Calculated properties

| crystal | symmetry | case | method | result |
|---|---|---|---|---|
| InSnF3 | #8 | negative charge carriers (e⁻) | HSE06 with spin–orbit coupling | Seebeck coefficient (1e+18 cm⁻³ doping, 300 K) -588 μV/K; Seebeck coefficient (1e+19 cm⁻³ doping, 300 K) -391 μV/K; Seebeck coefficient (1e+20 cm⁻³ doping, 300 K) -207 μV/K; Seebeck coefficient (1e+21 cm⁻³ doping, 300 K) -70 μV/K |
| MnRhTeO6 | #163 | at a temperature of 300 K | r2SCAN+U | median speed of the phonons responsible for heat conduction along the hardest heat-flow direction 1.9 km s⁻¹; κ-weighted median phonon lifetime for transport along the least conductive direction 15 ps |